tetragonal PaRh2B2C [I4/mmm, tetragonal] by r2SCAN → volumetric mass density 10.64 g/cc, cohesive energy (E<sub>coh</sub>) 6.85 eV per atom, DOS at E<sub>F</sub> 0.482 per eV per atom
Ge(NH2)2 [Cmc21] by r2SCAN → volumetric mass density 2.54 g/cc, formation energy with respect to competing phases 66 meV atom⁻¹, cohesive energy (E<sub>coh</sub>) 3.48 eV per atom
MgZnSe<sub>2</sub> [#115] by r2SCAN+rVV10 → volumetric mass density 4.25 g/cc, cohesive energy (E<sub>coh</sub>) 3.35 eV per atom
ThTc<sub>3</sub>C [#221] by PBEsol → volumetric mass density 11.98 g/cc, DOS at E<sub>F</sub> 1.15 per eV per atom